Calculations on an unsupported 8-cation-layer HfO2 (100) slab cleaved from the tetragonal P42/nmc phase (top and bottom surfaces each with 3 O swapped for as many NH per 37 Å², Miller indices of the 3.6 × 3.6 × 5.2 Å cell) with LDA on r2SCAN+rVV10 geometries (remark: not checked against measurements; it may have no barrier to the lower form; rough, as the bare film leaves this phase; only metastable) yield a reaction energy relative to the bare film per O replaced by NH, with NH3 consumed and H2O released (negative if favorable) of 1.055 eV.